Calculated properties

We ran LDA on the point defect As_S (next to 4 Cd) in orthorhombic CdS2Zn (Pmm2) (1 out of 12) (remark: doubtful) and found that its net spin moment of the cell is 0.151 μB and its largest spin moment on one atom is 0.026 μB. When tetragonal Fe2NiW (100) (I-4m2) (5.4 Å thick film) is calculated with SOGGA, the work function is 4.7 eV. When a neutral Ge interstitial in Mg8SiGe3 (Pm-3m) (24-atom cell) is calculated with HSE06, the calculated gap between filled and empty levels is 0.000 eV. We ran PBEsol on Zn substituting for Ga in AuGa2 (I4/mmm) (under -1% of biaxial strain in the (001) plane, 1 in 16) and found that its lattice constant a is 4.258 Å, its lattice constant c is 6.203 Å, its mean distance from the doped site to its 4 nearest neighbours is 2.634 Å and its change in volume per atom is -0.520 %. When tetragonal CrF5Rb2 (P4/mmm) is calculated with r2SCAN, the lattice constant a is 6.221 Å and the lattice constant c is 3.874 Å. We ran HSE06 on hexagonal AlAuC2Nb4 (11-20) (P-6m2) (6.2 Å thick film) (remark: doubtful: the cells may differ in a second way, such as a distortion that only some of them made, so their differences needn't come from the stated change) and found that its density of states within about 0.2 eV of the Fermi level is 0.384 states/eV per atom. When a nanosheet of ReS4W is calculated with r2SCAN, the ionization energy is 5.9 eV. When Sr2FeCoN4 (Cmc21) is calculated with PET-OMat-S (machine-learned potential), the volume is 14 Å³ per atom. We ran HISS on monoclinic CoLaN3 (010) (C2/m) (6.0 Å thick film) and found that its electron affinity is 2.2 eV. We ran r2SCAN+SOC on hexagonal In3RuY2 (10-10) (P63/mmc) (10.0 Å thick film) and found that its calculated band gap is 0.0 eV. When cubic GaRh3 (111) (Pm-3m) (8.8 Å thick film) is calculated with r2SCAN+SOC, the work function is 4.9 eV. When a (001) film of BaAuGa2 (about 14 Å thick (on the ordered crystal's own axes), with Cd for the outermost Ga) is calculated with PBEsol, the mean distance to the nearest neighbour is 2.816 Å, the height between the outermost atoms is 13.87 Å and the distance from a replaced site to the nearest atom of the rest of the film is 2.753 Å. When the point defect Hf_Ti in epsilon-dititanium nitride (P42/mnm) (6.25% Hf doping) is calculated with PBEsol, the density of states within about 0.4 eV of the Fermi level is 0.504 states/eV per atom. When the point defect Cl_N (4-fold site) in monoclinic Hf2N3Sr (C2/m) (1 out of 15) is calculated with optB88-vdW (remark: doubtful: it includes the strain energy of another functional's geometry), the substitution energy is 3.1 eV. We ran HSE06 on Ga substituting for Zn (site 2 of 2) in BaPdZn2 (R3m) (1 in 16) and found that its substitution energy is -0.3 eV. We ran r2SCAN+SOC on the point defect Hf_Zr (site 2 of 2) in monoclinic C5Ta2WZr2 (Cm) (1 out of 6) (remark: doubtful: it includes the strain energy of another functional's geometry) and found that its substitution energy is -0.1 eV. When the point defect Sr_K in cubic F6K2LiNi (Fm-3m) (1 out of 6) is calculated with HISS, the net spin moment of the cell is 4 μB and the largest spin moment on one atom is 1.788 μB. When cubic AsBaCu (P213) is calculated with PBEsol, the elastic constant C44 is 29.69 GPa, the Poisson's ratio (Hill average) is 0.347, the longitudinal speed of sound in a polycrystal is 3.495 km/s, the transverse speed of sound in a polycrystal is 1.691 km/s and the elastic Debye temperature is 195.7 K. When monoclinic calcium monoaluminate (010) (P21/m) (7.5 Å thick film) is calculated with HSE06, the ionization energy is 6.4 eV. When tetragonal Ba2MnO2S4U (I4/mmm) is calculated with SOGGA (remark: doubtful: the gap is so narrow that the bands may be inverted), the hole mass (harmonic mean over directions) is 1.648 m_e. When orthorhombic copper germanium sulphide (010) (Imm2) (22.1 Å thick film) is calculated with SG4 (remark: doubtful: it includes the strain energy of another functional's geometry), the surface energy is 0.3 J/m². When monoclinic Cs2Se4Sn2Sr (C2/m) is calculated with PBEsol (remark: doubtful), the hole mass (harmonic mean over directions) is 0.540 m_e. When the point defect N_O in hexagonal Fr3IO (P63/mmc) (1 out of 6) is calculated with HSE06, the calculated widest gap near the Fermi level is 1.217 eV, the calculated gap between filled and empty levels is 1.217 eV, the net spin moment of the cell is 1 μB and the largest spin moment on one atom is 0.597 μB. When monoclinic Al5As6Ga3Sb2 (Cm) is calculated with optB88-vdW, the calculated gap between filled and empty levels is 0.000 eV.